In7Te (Fm-3m, #225) by r2SCAN+rVV10 => crystal density 7.06 g/cm³, formation energy with respect to competing phases 90 meV atom⁻¹, cohesive energy E_c 2.64 eV/atom, D(E_F) 0.38 per eV per atom
Ba3Ca2Si2N6 (C2/c), (110) surface by DFT (r2SCAN) => γ_surf 0.82 J m-2
CuZn2GaTe4 (I-42m, #121) by a learned potential, quasi-harmonic to first order, on a structure that the potential relaxed and DFT didn't => MLIP-predicted CLTE at T = 300 K, averaged over the three axes 7.9 10⁻⁶/K, mean linear thermal expansion coefficient from 300 to 1000 K predicted by a machine-learning potential 8.3 10⁻⁶/K, thermodynamic Grüneisen parameter at 300 K computed with a machine-learned interatomic potential 0.88, thermal pressure coefficient at 300 K from a machine-learning potential 1.27 MPa/K, α_a(300 K) from a machine-learned interatomic potential 8.8 10⁻⁶/K, MLIP-predicted axial thermal expansion coefficient α_b at 300 K 8.8 10⁻⁶/K
Sc2Ti2O7 (C2/m, #12), (13-1) face by DFT (r2SCAN) => γ_surf 1.16 J m-2
MnNbOF5·4H2O (P21) by r2SCAN+rVV10 => maximum magnetic moment on an individual atom 4.16 μ_B, μ_0M_s 0.00 T, ferromagnetic stabilization energy relative to the lowest competing magnetic order -2 meV per magnetic atom
Ca3NbO6 (R-3, #148) by DFT (r2SCAN) => bulk elastic modulus 109 GPa
NaGaH3 (P21/c, #14) by DFT (r2SCAN) => E_form -0.18 eV/atom
NaBaTeF (P4/nmm, #129) by AFQMC on cohesion (with the RPA's size correction) => E_coh (AFQMC) 4.039 eV/atom, correlation fraction of the cohesive energy (E_coh^corr/E_coh) 28 %